Computed values

Q: What does DFT (r2SCAN) give for an In atom (bonded to 5 O; 3.07 Å from the defect) at an O vacancy holding two H (charge +2; as one H on metal and a hydroxyl; the missing O was bonded to 1 In, 1 Ga and 2 Zn; nearest metals Ga at 1.8 Å, Zn at 2.1 Å, In at 2.3 Å, Zn at 2.5 Å and Zn at 3.3 Å) in a-InGaZnO4 (cooling rate 270 K/ps) (remark: such values missed their lab check, which had only other elements; a learned potential made the glass)?
A: The ¹¹⁵In NMR quadrupolar coupling parameter C_Q is -135 MHz and the asymmetry η_Q of the quadrupole coupling tensor is 0.49.